First-principles data

When CuPt-ordered In0.5Ga0.5As in R3m (+4.5% biaxial strain in the (0001) plane) is calculated with PBE+D3(BJ), the volume per atom is 27.5 Å³ per atom.